Computed values

Crystal  Case  Theory  Remark  Result
In-Ga-O in the amorphous phase (In:Ga at. ratio 1:2)  O atom (bonded to 1 In and 2 Ga; 3.67 Å from the defect) at an O vacancy (charge +2; the missing O was bonded to 3 Ga; nearest metals Ga at 1.8 Å, Ga at 2.1 Å, Ga at 2.8 Å, In at 3.1 Å and Ga at 3.5 Å)  HSE06 on r²SCAN geometries  such values missed their lab check; a learned potential made the glass  ¹⁷O quadrupole coupling C_Q (eQV_zz/h) 4.96 MHz
amorphous InGaZnO_x (In/Ga/Zn molar ratio 2/3/1)  O atom (bonded to 1 Ga and 3 Zn; 3.30 Å from the defect) at an O vacancy (charge +2; the missing O was bonded to 2 Ga and 1 Zn; nearest metals Ga at 1.7 Å, Ga at 2.3 Å, Zn at 2.5 Å, Ga at 3.4 Å and Zn at 3.7 Å)  DFT (r2SCAN)  such values missed their lab check; a learned potential made the glass; includes a lasting rearrangement of the glass; the sign means little, as η is near 1  ¹⁷O quadrupole coupling C_Q (eQV_zz/h) -2.03 MHz; electric-field-gradient (EFG) asymmetry η 0.91
Ga-Zn-O in the amorphous phase (Ga:Zn at. ratio 2:1)  O atom (bonded to 3 Ga; 3.28 Å from the defect) at interstitial H (charge -1; as a hydroxyl; nearest metals Zn at 2.4 Å, Ga at 2.4 Å, Ga at 2.4 Å, Zn at 2.5 Å and Ga at 2.6 Å)  DFT (r2SCAN)  such values missed their lab check; a learned potential made the glass; metals trap two of the electrons; includes a lasting rearrangement of the glass  ¹⁷O quadrupole coupling C_Q (eQV_zz/h) 5.52 MHz; electric-field-gradient (EFG) asymmetry η 0.43
amorphous InGaZnO_x (In/Ga/Zn molar ratio 1/1/2)  O atom (neighbours Ga at 1.85 Å (which has 4 O), Zn at 1.90 Å (4 O), Ga at 1.93 Å (3 O); 3.07 Å from the defect) at an O vacancy (charge 0; the missing O was bonded to 1 Ga and 2 Zn; nearest metals Zn at 1.6 Å, Ga at 1.6 Å, Zn at 2.1 Å, Zn at 3.3 Å and Ga at 3.3 Å)  HSE06 on r²SCAN geometries  such values missed their lab check; a learned potential made the glass; includes a lasting rearrangement of the glass  ¹⁷O quadrupole coupling C_Q (eQV_zz/h) 5.21 MHz; electric-field-gradient (EFG) asymmetry η 0.28
amorphous InGaZnO_x (In/Ga/Zn molar ratio 2/1/2)  O atom (bonded to 1 In, 1 Ga and 2 Zn; 3.41 Å from the defect) at an O vacancy with one H 2.3 Å away (charge -1; as H on metal; the missing O was bonded to 2 In and 1 Zn; the metals nearest to the vacant site are In at 1.6 Å, In at 1.8 Å, Zn at 2.3 Å, Zn at 2.8 Å and Zn at 3.3 Å)  LAK on r²SCAN geometries  such values missed their lab check; a learned potential made the glass; metals trap two of the electrons, and in HSE06 such forms are almost never as stable as charge +1  ¹⁷O quadrupole coupling C_Q (eQV_zz/h) -1.58 MHz
amorphous InGaZnO_x (In/Ga/Zn molar ratio 1/1/4)  O atom (bonded to 1 In and 3 Zn; 2.94 Å from the defect) at an O vacancy (charge 0; the missing O was bonded to 1 Ga and 2 Zn; nearest metals Ga at 1.5 Å, Zn at 1.7 Å, Zn at 2.2 Å, Zn at 3.1 Å and Zn at 3.2 Å)  HSE06 on r²SCAN geometries  such values missed their lab check; a learned potential made the glass  ¹⁷O quadrupole coupling C_Q (eQV_zz/h) -2.09 MHz
amorphous InGaZnO_x (In/Ga/Zn molar ratio 5/1/6)  O atom (bonded to 1 In and 2 Zn; 2.79 Å from the defect) at an O vacancy (charge +2; the missing O was bonded to 3 In and 1 Ga; nearest metals In at 2.4 Å, In at 2.5 Å, Ga at 2.6 Å, In at 2.8 Å and Zn at 3.4 Å)  HSE06 on r²SCAN geometries  such values missed their lab check; a learned potential made the glass  ¹⁷O quadrupole coupling C_Q (eQV_zz/h) 4.46 MHz
amorphous InGaZnO_x (In/Ga/Zn molar ratio 1/3/2)  O atom (bonded to 1 In and 3 Ga at 1.88 to 2.39 Å), no defects, quench #8  HSE06 on r²SCAN geometries  such values missed their lab check; a learned potential made the glass  ¹⁷O quadrupole coupling C_Q (eQV_zz/h) 3.17 MHz
Ga-Zn-O in the amorphous phase (Ga:Zn at. ratio 1:1)  O atom (bonded to 2 Ga and 1 Zn at 1.86 to 2.02 Å), no defects, quench #8  HSE06 on r²SCAN geometries  such values missed their lab check; a learned potential made the glass  ¹⁷O quadrupole coupling C_Q (eQV_zz/h) 4.77 MHz
amorphous InGaZnO_x (In/Ga/Zn molar ratio 2/1/3)  O atom (bonded to 2 Ga and 2 Zn; 2.49 Å from the defect) at an O vacancy holding one H (charge +1; as H on metal; the missing O was bonded to 1 In, 1 Ga and 2 Zn; nearest metals Zn at 1.8 Å, Zn at 1.9 Å, In at 2.2 Å, Ga at 2.3 Å and Zn at 3.4 Å)  HSE06 on r²SCAN geometries  such values missed their lab check; a learned potential made the glass  ¹⁷O quadrupole coupling C_Q (eQV_zz/h) 4.04 MHz
amorphous In-Ga oxide (In:Ga = 1:5)  O atom (bonded to 2 In and 2 Ga; 3.37 Å from the defect) at an O vacancy with one H 3.2 Å away (charge -1; as H on metal; the missing O was bonded to 3 Ga; the metals nearest to the vacant site are Ga at 1.6 Å, In at 1.8 Å, Ga at 2.1 Å, Ga at 3.1 Å and Ga at 3.4 Å)  DFT (r2SCAN)  such values missed their lab check; a learned potential made the glass; metals trap two of the electrons, and in HSE06 such forms are almost never as stable as charge +1  ¹⁷O quadrupole coupling C_Q (eQV_zz/h) 1.85 MHz; electric-field-gradient (EFG) asymmetry η 0.66
In-Zn-O in the amorphous phase (In:Zn at. ratio 1:1)  O atom (bonded to 3 In and 1 Zn; 3.04 Å from the defect) at interstitial H (charge +1; as a hydroxyl; nearest metals In at 2.6 Å, In at 2.7 Å, In at 2.7 Å, In at 2.8 Å and In at 2.9 Å)  DFT (r2SCAN)  such values missed their lab check; a learned potential made the glass  ¹⁷O quadrupole coupling C_Q (eQV_zz/h) 4.30 MHz; electric-field-gradient (EFG) asymmetry η 0.76
amorphous InGaZnO_x (In/Ga/Zn molar ratio 1/3/6)  O atom (neighbours Zn at 1.90 Å (which has 3 O), Zn at 1.97 Å (4 O), Zn at 2.02 Å (4 O), Zn at 2.05 Å (4 O); 2.74 Å from the defect) at an O vacancy (charge +2; the missing O was bonded to 1 Ga and 3 Zn; nearest metals Zn at 2.3 Å, Zn at 2.5 Å, Zn at 2.6 Å, Ga at 2.8 Å and Zn at 3.2 Å)  HSE06 on r²SCAN geometries  such values missed their lab check; a learned potential made the glass; includes a lasting rearrangement of the glass  ¹⁷O quadrupole coupling C_Q (eQV_zz/h) 3.76 MHz; electric-field-gradient (EFG) asymmetry η 0.22
Ga-Zn-O in the amorphous phase (Ga:Zn at. ratio 1:5)  O atom (bonded to 1 Ga and 3 Zn; 3.43 Å from the defect) at interstitial H (charge -1; as a hydroxyl; nearest metals Zn at 2.2 Å, Zn at 2.4 Å, Zn at 2.4 Å, Zn at 2.4 Å and Zn at 2.8 Å)  HSE06 on r²SCAN geometries  such values missed their lab check; a learned potential made the glass; it may ionize in a larger cell; metals trap two of the electrons, and in HSE06 such forms are almost never as stable as charge +1; includes a lasting rearrangement of the glass  ¹⁷O quadrupole coupling C_Q (eQV_zz/h) -2.81 MHz
In-Zn-O in the amorphous phase (In:Zn at. ratio 2:1)  O atom (bonded to 3 In at 2.07 to 2.11 Å), no defects, quench #4  HSE06 on r²SCAN geometries  such values missed their lab check; a learned potential made the glass  ¹⁷O quadrupole coupling C_Q (eQV_zz/h) 5.51 MHz
amorphous InGaZnO_x (In/Ga/Zn molar ratio 3/2/1)  O atom (bonded to 1 In and 2 Ga; 2.81 Å from the defect) at an O vacancy holding one H (charge +1; as H on metal; the missing O was bonded to 2 In and 1 Ga; nearest metals In at 1.9 Å, In at 2.1 Å, Ga at 2.7 Å, Ga at 3.1 Å and Ga at 3.4 Å)  HSE06 on r²SCAN geometries  such values missed their lab check; a learned potential made the glass  ¹⁷O quadrupole coupling C_Q (eQV_zz/h) 6.18 MHz
amorphous In-Ga-Zn oxide (In:Ga:Zn = 1:4:1)  O atom (bonded to 2 Ga and 1 Zn; 3.00 Å from the defect) at an O vacancy (charge 0; the missing O was bonded to 3 Ga; nearest metals Ga at 2.2 Å, Ga at 2.3 Å, Ga at 2.3 Å, Zn at 2.8 Å and Ga at 3.1 Å)  DFT (r2SCAN)  such values missed their lab check; a learned potential made the glass; includes a lasting rearrangement of the glass  ¹⁷O quadrupole coupling C_Q (eQV_zz/h) 5.06 MHz; electric-field-gradient (EFG) asymmetry η 0.89
amorphous InGaZnO_x (In/Ga/Zn molar ratio 5/1/3)  O atom (bonded to 2 In and 2 Zn at 2.03 to 2.32 Å), no defects, quench #5  HSE06 on r²SCAN geometries  such values missed their lab check; a learned potential made the glass  ¹⁷O quadrupole coupling C_Q (eQV_zz/h) 4.48 MHz
amorphous InGaZnO_x (In/Ga/Zn molar ratio 4/1/1)  O atom (bonded to 4 In at 2.08 to 2.39 Å), no defects, quench #6  DFT (r2SCAN)  such values missed their lab check; a learned potential made the glass; the sign means little, as η is near 1  ¹⁷O quadrupole coupling C_Q (eQV_zz/h) -3.20 MHz; electric-field-gradient (EFG) asymmetry η 0.98
In-Ga-O in the amorphous phase (In:Ga at. ratio 2:1)  O atom (bonded to 2 In and 1 Ga at 1.87 to 2.23 Å), no defects, quench #7  HSE06 on r²SCAN geometries  such values missed their lab check; a learned potential made the glass  ¹⁷O quadrupole coupling C_Q (eQV_zz/h) 4.85 MHz
amorphous In-Ga-Zn oxide (In:Ga:Zn = 3:1:1)  O atom (bonded to 1 In, 1 Ga and 1 Zn; 3.75 Å from the defect) at an O vacancy (charge +2; the missing O was bonded to 3 In and 1 Zn; nearest metals Zn at 2.1 Å, In at 2.3 Å, In at 2.4 Å, In at 2.6 Å and Ga at 3.8 Å)  DFT (r2SCAN)  such values missed their lab check; a learned potential made the glass; the sign means little, as η is near 1  ¹⁷O quadrupole coupling C_Q (eQV_zz/h) -3.66 MHz; electric-field-gradient (EFG) asymmetry η 0.98
In-Zn-O in the amorphous phase (In:Zn at. ratio 1:5)  O atom (bonded to 4 Zn at 1.97 to 2.16 Å), no defects, quench #4  HSE06 on r²SCAN geometries  such values missed their lab check; a learned potential made the glass  ¹⁷O quadrupole coupling C_Q (eQV_zz/h) -1.85 MHz
amorphous In-Ga-Zn oxide (In:Ga:Zn = 10:1:1)  O atom (bonded to 3 In; 2.77 Å from the defect) at two interstitial H from a split H2 (charge 0; as one H on metal and a hydroxyl; the metals nearest to either H are In at 1.9 Å, In at 2.0 Å, In at 2.5 Å, In at 2.6 Å and In at 2.7 Å)  DFT (r2SCAN)  such values missed their lab check; a learned potential made the glass  ¹⁷O quadrupole coupling C_Q (eQV_zz/h) 4.95 MHz; electric-field-gradient (EFG) asymmetry η 0.06
glassy Ga2O3  O atom (bonded to 3 Ga; 3.20 Å from the defect) at interstitial H (charge -1; as H on metal; nearest metals Ga at 1.5 Å, Ga at 2.5 Å, Ga at 2.8 Å, Ga at 3.0 Å and Ga at 3.2 Å)  HSE06 on r²SCAN geometries  such values missed their lab check; a learned potential made the glass; usually not the lowest form at this charge; includes a lasting rearrangement of the glass  ¹⁷O quadrupole coupling C_Q (eQV_zz/h) 5.36 MHz
amorphous In-Ga oxide (In:Ga = 3:1)  O atom (bonded to 3 In and 1 Ga; 3.50 Å from the defect) at an O vacancy (charge +2; the missing O was bonded to 2 In and 1 Ga; nearest metals Ga at 2.3 Å, In at 2.5 Å, In at 2.5 Å, Ga at 2.6 Å and In at 2.9 Å)  HSE06 on r²SCAN geometries  such values missed their lab check; a learned potential made the glass  ¹⁷O quadrupole coupling C_Q (eQV_zz/h) 5.26 MHz
In-Zn-O in the amorphous phase (In:Zn at. ratio 1:2)  O atom (bonded to 3 In and 1 Zn; 3.44 Å from the defect) at interstitial H (charge -1; as H on metal; nearest metals Zn at 1.6 Å, Zn at 1.8 Å, Zn at 2.5 Å, In at 2.9 Å and Zn at 3.3 Å)  DFT (r2SCAN)  such values missed their lab check; a learned potential made the glass; usually not the lowest form at this charge  ¹⁷O quadrupole coupling C_Q (eQV_zz/h) 1.53 MHz; electric-field-gradient (EFG) asymmetry η 0.85
In-Ga-O in the amorphous phase (In:Ga at. ratio 1:1)  O atom (bonded to 2 In and 2 Ga at 1.90 to 2.34 Å), no defects, quench #6  DFT (r2SCAN)  such values missed their lab check; a learned potential made the glass  ¹⁷O quadrupole coupling C_Q (eQV_zz/h) 4.51 MHz; electric-field-gradient (EFG) asymmetry η 0.59
In-Zn-O in the amorphous phase (In:Zn at. ratio 5:1)  O atom (bonded to 4 In; 2.78 Å from the defect) at an O vacancy (charge 0; the missing O was bonded to 3 In; nearest metals In at 1.6 Å, In at 1.9 Å, In at 2.1 Å, In at 3.6 Å and In at 3.6 Å)  HSE06 on r²SCAN geometries  such values missed their lab check; a learned potential made the glass; the sign means little, as η is near 1  ¹⁷O quadrupole coupling C_Q (eQV_zz/h) 2.54 MHz
InGaZnO4 (amorphous, low density, 5.24 g/cm³)  O atom (bonded to 1 In, 2 Ga and 1 Zn; to 1 In, 1 Ga and 2 Zn without the defect; 2.65 Å from the defect) at an O vacancy holding one H (charge -1; as H on metal; the missing O was bonded to 2 In and 1 Zn; nearest metals In at 1.5 Å, In at 1.8 Å, Zn at 2.1 Å, Ga at 3.3 Å and Zn at 3.5 Å)  LAK on r²SCAN geometries  such values missed their lab check; a learned potential made the glass; it may ionize in a larger cell; metals trap two of the electrons, and in HSE06 such forms are almost never as stable as charge +1  ¹⁷O quadrupole coupling C_Q (eQV_zz/h) -2.58 MHz